Computed values

According to r2SCAN + dilute-defect thermodynamics, cobalt disilicide (Fm-3m, no. 225) (0.2 at.% Si-rich) (remark: this method missed its lab check on diffusion in compounds) has a Q_eff (E_f + E_m) for diffusion via Co vacancies at 300 °C of 3.05 eV, a Q_eff (E_f + E_m) for diffusion via Si vacancies at 300 °C of 4.52 eV, an effective activation energy for diffusion via the Si antisite-vacancy pair at 300 °C (formation + migration) of 2.79 eV, an effective E_a of diffusion by the divacancy mechanism at 300 °C, sum of formation and migration energies of 3.82 eV, a Q_eff (300 °C, Co interstitial, formation + migration) of 3.66 eV and a Q_eff (300 °C, Si interstitial, formation + migration) of 4.14 eV.